Computed values

Q: What does r2SCAN meta-GGA give for an O atom (bonded to 3 In; 3.08 Å from the defect) at interstitial H (charge -1; as H on metal; nearest metals In at 1.8 Å, Zn at 2.0 Å, Zn at 2.4 Å, Zn at 2.5 Å and In at 3.2 Å) in low-density non-crystalline InGaZnO4 (mass density 5.24 g/cm³) (remark: such values missed their lab check; a learned potential made the glass; usually not the lowest form at this charge)?
A: The ¹⁷O quadrupolar coupling constant C_Q is 5.19 MHz and the EFG asymmetry parameter η is 0.28.

Task: estimate the r2SCAN meta-GGA result for an O atom (bonded to 3 In at 2.07 to 2.17 Å) in amorphous oxide with a metal composition of In:Ga:Zn = 2:1:1 (undefected host, quenched structure no. 1) (remark: such values missed their lab check; a learned potential made the glass).
Answer: ¹⁷O quadrupolar coupling constant C_Q 4.32 MHz and EFG asymmetry parameter η 0.52